## CCCH₂CH₂CH(O)CO* → CCCH₂CH₂CHO* + CO* on Ir(100)
harmonic transition-state theory on r²SCAN+rVV10//rev-vdW-DF2 results
remark: the same calculation in rev-vdW-DF2 missed its lab check on barriers
log10 of the forward rate constant in s⁻¹ at 200 °C: 7.7
log10 of the forward rate constant in s⁻¹ at 300 °C: 8.8
log10 of the forward rate constant in s⁻¹ at 400 °C: 9.6
300 °C reverse rate constant per site at unit coverages, log10(k/s⁻¹): -4.2